Simulation summary

When VTiO4 (space group #119) (under an applied pressure of 4 GPa) is calculated with PBE, the calculated band gap E_g is 0.00 eV. When ordered Mg0.5Zn0.5O (space group #115) ((100) plane strained biaxially by +2.4%, remaining dimensions unchanged) is calculated with HSE06@PBE, the calculated band gap E_g is 3.35 eV. In the lab, Mg0.5Zn0.5O (alloy) shows a band gap of 4.5 eV (film, metastable solid solution). We ran LDA on LaSbIn2O6 (space group #164) (under an applied pressure of 6 GPa) and found that its calculated band gap E_g is 0.80 eV. We ran r2SCAN on ScInCd2Al2O8 (space group Pm) and found that its calculated band gap E_g is 2.14 eV. When SnSTe (space group #187) is calculated with rVV10, the calculated band gap E_g is 0.00 eV. When NiTiSi4 (space group #38) (under an applied pressure of 2 GPa) is calculated with LDA, the calculated band gap E_g is 0.00 eV. When Al7Cd (space group #123) is calculated with PBEsol, the calculated band gap E_g is 0.00 eV. When GeTiO4 (space group #4) is calculated with PBE, the calculated band gap E_g is 4.19 eV.